DFT results

According to transition-state theory on HSE06-D3(BJ)//r2SCAN+rVV10, the reaction Mo(CO)6 → Mo(CO)5* + CO on chlorinated monoclinic HfO2(-111) surface with 2.3 terminal and 6.9 bridging Cl atoms per nm² (A = 1.31 nm², P = 10 Pa) (remark: r2SCAN+rVV10 missed its lab check on sticking probabilities; includes the strain of a crowded layer) has a kB T² d ln k/dT for the reaction from the adsorbed state at 250 °C of 1.40 eV, a log10 of the rate constant from the adsorbed state in s⁻¹ at 250 °C of 0.5, a log10 of the back-reaction rate constant in s⁻¹ at 250 °C of 6.8 and a log10 of the reaction probability per impingement at T = 250 °C of -11.4.